Calculated properties

## NbAs2 (space group C2/m), (10-1) surface
r²SCAN results
E_vac − E_F: 5.11 eV

## Y3Te2Se2 (space group C2/m), (001) surface
r2SCAN+rVV10 results
E_vac − E_F: 4.05 eV

## Sc6Co2In(100) slab (space group Immm)
r²SCAN results
E_vac − E_F: 2.86 eV

## Y6CdTl5(132) slab (space group Cmmm)
r²SCAN results
E_vac − E_F: 3.63 eV